DFT results

At the r2SCAN meta-GGA level, tetragonal VHf4N4 in I4/m, no. 87 shows a computed band gap of 0.00 eV. According to DFT (PBEsol), the (001) surface of IrGe4 in Ccce (8.5 Å film) has a computed band gap of 0.00 eV. According to v2-sregTM, the (1 1 0) face of orthorhombic Al2RhLa in Cmcm, no. 63 (11.8 Å film) has a computed band gap of 0.00 eV. At the HSE06 hybrid DFT level, rhombohedral Al4Pt2Co in R-3m, no. 166 shows a computed band gap of 0.00 eV. According to optB88-vdW, the (11-20) surface of MgScIr2Ga2 in P-3m1 (6.5 Å film) has a computed band gap of 0.00 eV. At the DFT (PBEsol) level, the (1 0 0) face of tetragonal AlAg2 in P4/nmm, no. 129 (5.7 Å film) shows a computed band gap of 0.00 eV. At the HISS level, the (1 1 0) face of monoclinic In4Au5Ni in C2/m, no. 12 (11.8 Å film) shows a computed band gap of 0.00 eV. At the HSE06 hybrid DFT level, the (1 0 0) face of tetragonal AlZn4Cu4 in I4/mmm, no. 139 (7.8 Å film) shows a computed band gap of 0.00 eV.